First-principles data

gas-phase dissociative electron attachment e⁻ + HiPr-amd → iPr-amd⁻ + H, parent molecule: N,N'-diisopropylacetamidine; PBE0-D3(BJ)//ωB97X-D3(BJ) (remark: not checked against measurements); thermochemical threshold E_th(0 K) 2.16 eV
dissociative electron capture by gaseous FeF(CO) to give Fe(CO) + F⁻; PBE0-D3(BJ)//ωB97X-D3(BJ) (remark: not checked against measurements; a ground state's spin is unsure); thermochemical threshold E_th(0 K) 2.36 eV
electron-induced dipolar dissociation of gaseous OF2 into F⁻ and OF⁺; PBE0-D3(BJ)//ωB97X-D3(BJ) (remark: not checked against measurements); thermochemical threshold E_th(0 K) 10.94 eV
dissociative electron attachment to gas-phase SbHCl yielding SbCl⁻ + H; B2GP-PLYP-D3(BJ)//ωB97X-D3(BJ) (remark: not checked against measurements); thermochemical threshold E_th(0 K) 0.96 eV
dissociative (e,2e) ionization of gas-phase MnCl(CO)2 to CO⁺ and neutral MnCl(CO); B2GP-PLYP-D3(BJ)//ωB97X-D3(BJ) (remark: not checked against measurements; spin-contaminated); thermochemical threshold E_th(0 K) 14.71 eV
gas-phase EI fragmentation pathway HfFCl3 + e⁻ → HfFCl2 + Cl⁺ + 2e⁻; r2SCAN-D4//ωB97X-D3(BJ) (remark: not checked against measurements); thermochemical threshold E_th(0 K) 18.29 eV
the gas-phase dissociative electron attachment e⁻ + TaCl2(OH) → TaCl(OH) + Cl⁻; CCSD(T)//ωB97X-D3(BJ) (remark: not checked against measurements; a ground state's spin is unsure); thermochemical threshold E_th(0 K) 1.36 eV
gas-phase dissociative ionization e⁻ + ZrF(NMe2) → ZrF + NMe2⁺ + 2 e⁻; ωB97M-V//ωB97X-D3(BJ) (remark: not checked against measurements; a ground state's spin is unsure; the ion is taken intact, though it has a lower isomer); thermochemical threshold E_th(0 K) 12.49 eV